Computed values

At the MACE-MPA-0 (machine-learned potential) level, Sr₂HfPbO₆ (strontium hafnium lead oxide) (P4/m) shows a C44 of 76.25 GPa, a polycrystalline Poisson's ratio ν (Hill average) of 0.262, a vL (polycrystal) of 5.595 km/s, a transverse sound velocity vt of the polycrystalline aggregate of 3.179 km/s and an elastic Debye temperature θD of 430.4 K.
At the EAM (force field) level, Fe₃Co₂Ni intermetallic (P-3m1) shows a C44 of 52.90 GPa.
At the MACE-MPA-0 (machine-learned potential) level, Ge₂PbSeTe₂ (P3m1) shows a C44 of 11.12 GPa, a polycrystalline Poisson's ratio ν (Hill average) of 0.308, a vL (polycrystal) of 2.663 km/s, a transverse sound velocity vt of the polycrystalline aggregate of 1.404 km/s and an elastic Debye temperature θD of 151.7 K.
At the SevenNet-l3i5 (machine-learned potential) level, AuCdSn₂ intermetallic (P-6m2) shows a C44 of 8.40 GPa.
According to MACE-MPA-0 (machine-learned potential), Cu₂ZnHfO₄ (copper zinc hafnium oxide) (P-3m1) has a C44 of 1.51 GPa.
According to PET-OMAD-S (machine-learned potential), SnSi2 (P-3m1) (on the lattice of GeSi2) has a C44 of 24.24 GPa.
According to PET-OMat-S (machine-learned potential), MnFePt₃Ni₃ intermetallic (P-4m2) has a C44 of 109.5 GPa, a polycrystalline Poisson's ratio ν (Hill average) of 0.294, a vL (polycrystal) of 4.614 km/s, a transverse sound velocity vt of the polycrystalline aggregate of 2.491 km/s and an elastic Debye temperature θD of 350.3 K.
According to MACE-MPA-0 (machine-learned potential), LiNbSe₃ (lithium niobium selenide) (P4mm) has a C44 of 2.91 GPa.
According to DFT-PBE, K2TaVO6 (P4/mmm) has a C44 of 106.2 GPa, a polycrystalline Poisson's ratio ν (Hill average) of 0.224, a vL (polycrystal) of 7.820 km/s, a transverse sound velocity vt of the polycrystalline aggregate of 4.665 km/s and an elastic Debye temperature θD of 667.6 K.
According to DFT-PBEsol, Ba₂HfPbO₆ (barium hafnium lead oxide) (P4/mmm) has a C44 of 76.92 GPa.
At the SevenNet-l3i5 (machine-learned potential) level, Ba3Si2 (P43212) shows a C44 of 16.51 GPa, a polycrystalline Poisson's ratio ν (Hill average) of 0.350, a vL (polycrystal) of 2.857 km/s, a transverse sound velocity vt of the polycrystalline aggregate of 1.371 km/s and an elastic Debye temperature θD of 141.3 K.
According to DFT-PBEsol, scandium monoselenide (Fm-3m) (in the unit cell of ScS) has a C44 of 25.60 GPa.